Compound  Case  Functional  Remark  ¹¹⁵In quadrupole coupling C_Q (eQV_zz/h) [MHz]  Electric-field-gradient (EFG) asymmetry η
amorphous InGaZnO4 of low density (4.75 g/cm³)  In atom (neighbours O at 2.00, 2.04, 2.06 and 2.32 Å; nearest metal Zn at 2.96 Å; 2.68 Å from the defect) at an O vacancy (charge +2; the missing O was bonded to 2 In and 1 Zn; nearest metals In at 2.5 Å, Zn at 2.6 Å, In at 2.7 Å, Ga at 3.3 Å and Ga at 3.6 Å)  HSE06 on r2SCAN geometries  such values missed their lab check, which had only other elements; a learned potential made the glass; the structure isn't a minimum in HSE06; includes a lasting rearrangement of the glass  495  0.69